Calculated properties

At the GFN1-xTB (tight binding) level, rock-salt titanium nitride ((001) biaxial strain, ε = +2%) shows an energy difference ΔE with respect to the unstrained lattice of 9.177 meV/atom and a half-trace of the in-plane stress tensor (compression negative) of 7.078 GPa. At the MACE-MPA-0 (machine-learned potential) level, Al6NbTa (Cmmm) ((010) biaxial strain, ε = -2.25%) (remark: without LO-TO splitting) shows an ω_max(Γ) of 419 cm⁻¹. According to PET-OMAD-S (machine-learned potential), NiCo2Si6 (P-3m1) ((0001) biaxial strain, ε = -0.5%) has an average volume per atom of 12.5 Å^3/atom. According to GGA-PBEsol, Ni6PdCo (P4/mmm) has a magnetization M of 0.72 μ_B/atom. At the r²SCAN level, NbZrCN (P4/mmm) shows an elastic modulus C13 of 129.9 GPa, an elastic modulus C33 of 522.5 GPa, an elastic modulus C44 of 147.2 GPa, a Poisson's ratio (Hill) of 0.239, a speed of sound (longitudinal, polycrystalline) of 8.366 km/s and a shear sound speed (polycrystalline) of 4.896 km/s. According to GW (G0W0 from PBE), WZ gallium arsenide has a computed band-gap energy of 1.18 eV. In the lab, GaAs (F-43m) shows a band gap of 1.4 eV (300 K). According to GGA-PBEsol, Zr2Pb3O7 (I4/mmm) has a hole eff. mass (directional harmonic avg.) of 0.551 m_0. At the GGA-PBE level, a nanosheet of MoV2WO10 (under an in-plane biaxial strain of +1%) shows a magnetization M of 0.14 μ_B/atom. According to PBE+U, MnTb2SbO7 (Imma) has an a-axis lattice constant of 7.148 angstrom, a lattice parameter b of 7.492 angstrom and a unit-cell parameter c of 10.37 angstrom. According to GGA-PBEsol, cubic perovskite SRO (under 5 GPa) has a computed band-gap energy of 0.00 eV. In experiments on SrRuO3 (Pnma) at ambient pressure, the band gap is 0 eV (a metal, no gap). According to r²SCAN, TiHfPb2O6 (Amm2) (remark: doubtful) has a m_e* of 1.24 m_0. At the PBE0 level, BiLi3S3 (R3c) (keeping the Li3BiSe3 lattice) shows a computed minimum direct band gap of 4.220 eV. According to GGA-PBE, a nanosheet of vanadium pentoxide (under an in-plane biaxial strain of +1.5%) has an electron affinity (EA) of 7.19 eV. At the PET-OMat-S (machine-learned potential) level, Pd2Ni2Co (R3m) shows a formation energy of 0.07 eV atom⁻¹. At the PBE+D3(BJ) level, Mo2S3Se (P-3m1) (+3% biaxial strain in the (0001) plane, other dimensions held) shows a hole eff. mass (directional harmonic avg.) of 0.714 m_0, an energy difference ΔE with respect to the unstrained lattice of 24.60 meV/atom and a half-trace of the in-plane stress tensor (compression negative) of 7.179 GPa. According to PBE+D3(BJ), TaMoSSe3 (P3m1) (-1% biaxial strain in the (0001) plane) has a density of states N(E) averaged over approximately E_F ± 0.2 eV of 0.444 states/eV per atom, an energy difference ΔE with respect to the unstrained lattice of 3.008 meV/atom and a half-trace of the in-plane stress tensor (compression negative) of -2.316 GPa. According to PET-MAD-S 1.6 (machine-learned potential), Sn4PbSe5 (I4/mmm) ((001) biaxial strain, ε = +1.6%) has an average volume per atom of 28.6 Å^3/atom. At the GGA-PBE level, Ni12Co9V2C6 (Fm-3m) shows a maximum site-projected spin moment of 1.800 μ_B. At the GGA-PBEsol level, AlBSb2 (R3m) (remark: without LO-TO splitting) shows an ω_max(Γ) of 550 cm⁻¹. According to GGA-PBE, Al3GaPAs3 (Cm) (under uniaxial strain of +0.8% in the [010] direction) has an average volume per atom of 23.0 Å^3/atom. At the GGA-PBE level, cubic double perovskite BYNO ((111) biaxial strain, ε = +1%) shows a lowest zone-center optical phonon frequency (negative if imaginary) of -86.97 cm⁻¹. According to PET-OMAD-S (machine-learned potential), PdAuAgCd (R-3m) (at 5 GPa) has an average volume per atom of 16.1 Å^3/atom. According to revPBE+D3(BJ), Sn2GeSiO8 (P2/m) ((001) biaxial strain, ε = +1.5%) has a m_e* of 0.19 m_0. At the PBE+D3(BJ) level, 3R-indium monoselenide shows an average volume per atom of 29.3 Å^3/atom. According to PBE0@PBE, AgLiF2 (R-3m) (uniaxial [1-100] strain of -3%, laterally clamped) has a computed minimum direct band gap of 5.642 eV. According to GGA-PBEsol, AlGaIn4As6 (P3m1) has an a-axis lattice constant of 4.193 angstrom, a unit-cell parameter c of 20.75 angstrom, a ρ of 5.285 g/cc and an average nearest-neighbor distance of 2.553 angstrom. According to GGA-PBE, hercynite (iron aluminate) (under uniaxial strain of -2% in the [110] direction) has a maximum site-projected spin moment of 3.477 μ_B, an energy difference ΔE with respect to the unstrained lattice of 2.557 meV/atom and a uniaxial tensile stress (negative in compression) of -4.275 GPa. At the GGA-PBEsol level, ZrHfSe4 (R-3m) (under 6 GPa) shows an average volume per atom of 19.7 Å^3/atom. According to DFT-LDA, GeSiO4 (C2) (-1.5% uniaxial strain along [001]) has a m_e* of 0.62 m_0. According to GGA-PBEsol, Ge9C (Cm) has an average volume per atom of 20.2 Å^3/atom. At the DFT-LDA level, Pd6Ge2Si (P-6) (remark: doubtful: it includes the strain energy of another functional's geometry) shows an energy per atom referenced to the P-62m-ordered phase with 50% unlike pairs of 25.62 meV/atom. According to GGA-PBEsol, Au3Ir3Mn2 (P-4m2) has a magnetization M of 0.93 μ_B/atom.